First-principles data

Q: What does DFT-PBEsol give for BiScLuTe (P1)?
A: The calculated band gap E$_g$ is 0.0 eV.

Q: What does DFT-r2SCAN give for Zn$_2$MgS$_2$Se (Imm2)?
A: The lowest zone-center optical phonon frequency (negative if imaginary) is 75.36 cm^-1, the average κ$_L$ at 300 K is 14.47 W/mK and the directionally averaged lattice thermal conductivity at 300 K without isotope scattering is 15.16 W/mK.

Task: estimate the evGW0@r2SCAN result for ScBi3Se6 (R3m).
Answer: calculated direct gap E$_g$,dir 1.133 eV

Task: estimate the DFT-r2SCAN result for Hg$_4$S$_2$SeTe (Cm).
Answer: calculated band gap E$_g$ 0.0 eV